Computed values

Task: estimate the DFT (PBEsol) result for Bi2CaS3O (Cm).
Answer: ⟨ε∞⟩ 7.965 and static refractive index n(0) averaged over directions 2.822

Q: What does r2SCAN+D4 give for Al2Se5 (I4/m)?
A: The ⟨ε∞⟩ is 8.493 and the static refractive index n(0) averaged over directions is 2.914.

Task: estimate the r2SCAN meta-GGA result for CaTlInCl4 (Cm).
Answer: ⟨ε∞⟩ 3.470 and static refractive index n(0) averaged over directions 1.863

Task: estimate the DFT-LDA result for PbCaF6 (Fm-3m) (pressure: 4 GPa).
Answer: ⟨ε∞⟩ 2.111, static refractive index n(0) averaged over directions 1.453 and double refraction (ne − no) 0.000

Q: What does r2SCAN+D3(BJ) give for HfCs2Br5I (I4mm)?
A: The ⟨ε∞⟩ is 3.227, the static refractive index n(0) averaged over directions is 1.796 and the double refraction (ne − no) is 0.029.

Task: estimate the DFT-LDA result for ZnO2 (Pa-3) (-4.5% biaxial strain in the (001) plane).
Answer: ⟨ε∞⟩ 4.215 and static refractive index n(0) averaged over directions 2.053

Q: What does r2SCAN+D4 give for BAl2N3 (Cc) (biaxial ε∥ = -1%, (100) plane)?
A: The ⟨ε∞⟩ is 4.465 and the static refractive index n(0) averaged over directions is 2.113.

Q: What does DFT (PBEsol) give for LiGeP (P3m1)?
A: The ⟨ε∞⟩ is 12.24 and the static refractive index n(0) averaged over directions is 3.498.

Task: estimate the r2SCAN+D3(BJ)-ATM result for ordered Cd0.5Zn0.5S0.5Se0.5 (Pmn21).
Answer: ⟨ε∞⟩ 5.874 and static refractive index n(0) averaged over directions 2.424

Q: What does DFT (PBEsol) give for ordered In0.25Al0.75P0.25As0.75 (Pmm2) (uniaxial strain ∥ [010]: -2%) (remark: doubtful)?
A: The ⟨ε∞⟩ is 10.10 and the static refractive index n(0) averaged over directions is 3.178.

Task: estimate the r2SCAN+D4 result for coesite (SiO2) (C2/c) (biaxial ε∥ = -0.5%, (010) plane).
Answer: ⟨ε∞⟩ 2.544 and static refractive index n(0) averaged over directions 1.595
Experimentally, unstrained SiO2 (amorphous) has an electronic permittivity of 2.25. Experimentally, unstrained SiO2 (moganite, C2/c) has a refractive index of 1.52 (at 589 nm, mean index).

Q: What does DFT (PBEsol) give for Mg2TaN3 (C2/c)?
A: The ⟨ε∞⟩ is 6.206 and the static refractive index n(0) averaged over directions is 2.491.

Task: estimate the r2SCAN meta-GGA result for In2TlCsI4 (P2/m) (uniaxial strain ∥ [010]: +0.5%).
Answer: ⟨ε∞⟩ 4.715 and static refractive index n(0) averaged over directions 2.171

Task: estimate the r2SCAN meta-GGA result for Rb2NbSeI2Br3 (Fmm2) (remark: doubtful).
Answer: ⟨ε∞⟩ 4.243 and static refractive index n(0) averaged over directions 2.060

Q: What does DFT (PBEsol) give for B5As2Sb3 (Imm2) (remark: doubtful)?
A: The ⟨ε∞⟩ is 11.01 and the static refractive index n(0) averaged over directions is 3.317.

Task: estimate the r2SCAN meta-GGA result for Cs2Zn2SnTe4 (C2/m) (on the lattice of Cs2Cd2SnTe4) (remark: doubtful).
Answer: ⟨ε∞⟩ 7.139 and static refractive index n(0) averaged over directions 2.672

Q: What does AK13 give for TlCdCsF4 (I4mm) (using the CsMgTlF4 cell parameters)?
A: The ⟨ε∞⟩ is 2.644, the static refractive index n(0) averaged over directions is 1.626 and the double refraction (ne − no) is -0.017.

Q: What does AK13 give for ordered Ba0.5Ca0.5C2N2S2 (C2)?
A: The ⟨ε∞⟩ is 2.866 and the static refractive index n(0) averaged over directions is 1.693.

Task: estimate the r2SCAN meta-GGA result for La2SeSHF (P-6m2) (2:2 superlattice).
Answer: ⟨ε∞⟩ 6.192, static refractive index n(0) averaged over directions 2.489 and double refraction (ne − no) -0.006

Task: estimate the DFT (PBEsol) result for YAcNa2S4 (P2/m).
Answer: ⟨ε∞⟩ 5.226 and static refractive index n(0) averaged over directions 2.286

Q: What does r2SCAN meta-GGA give for Cs4FrHBr4 (I4/m)?
A: The ⟨ε∞⟩ is 2.526, the static refractive index n(0) averaged over directions is 1.589 and the double refraction (ne − no) is 0.005.

Task: estimate the r2SCAN meta-GGA result for KLaSSe (R3m).
Answer: ⟨ε∞⟩ 4.587, static refractive index n(0) averaged over directions 2.142 and double refraction (ne − no) -0.281

Task: estimate the r2SCAN meta-GGA result for ordered Cs1.5Rb0.5CuP (Pm) (biaxial ε∥ = -1.2%, (100) plane) (remark: doubtful).
Answer: ⟨ε∞⟩ 6.117 and static refractive index n(0) averaged over directions 2.473

Task: estimate the r2SCAN meta-GGA result for HfLi3NaS4 (P-43m).
Answer: ⟨ε∞⟩ 3.209, static refractive index n(0) averaged over directions 1.791 and double refraction (ne − no) 0.000